Calculated properties

HSE06 run on alpha-cristobalite silica, (100) facet, 10.1 Å film finished: ionization potential = 8.2 eV [measured: SiO2 (amorphous): ionisation energy 9.4 eV]
PBEsol run on lithium zinc thiophosphate (LiZnPS₄) (I4̄), (100) facet, 8.6 Å film finished: ionization potential = 6.2 eV
PBEsol run on titanium orthosilicate (TiSiO₄) (Cmmm), (100) facet, 9.4 Å film finished: ionization potential = 7.5 eV
r²SCAN+D3(BJ) run on 6R-lead iodide (R3̄m), 2D form, 2 layers finished: ionization potential = 6.5 eV